silicon(IV) oxide (P3_121), α-quartz structure, in shear on (01-11) along [-12-1-3], other stresses relaxed by DFT-r2SCAN (remark: the indices depend on the axes' setting, which may be turned 180° about c from the usual one) → distance between the Si-O neighbours that the load stretches most (at 17.5% shear strain) 1.619 Å, distance between the Si-O neighbours that the load stretches most (at 21% shear strain) 1.623 Å, distance between the Si-O neighbours that the load stretches most (at 24.5% shear strain) 1.627 Å, distance between the Si-O neighbours that the load stretches most (at 28% shear strain) 1.632 Å, distance between the Si-O neighbours that the load stretches most (at 31.5% shear strain) 1.638 Å, distance between the Si-O neighbours that the load stretches most (at 35% shear strain) 1.644 Å